Calculated properties

At the DFT-r2SCAN level, Hf2Ni2Ir2ZnAl (P-4m2) shows a closest Hf–Ir contact distance of 2.66 Å, a closest Ir–Al contact distance of 2.66 Å, a closest Hf–Ni contact distance of 2.68 Å and a closest Ni–Zn contact distance of 2.68 Å. At the DFT-r2SCAN level, Y2Ni3ZnGe4 (P-4m2) shows a ΔEf of -0.7 eV per atom.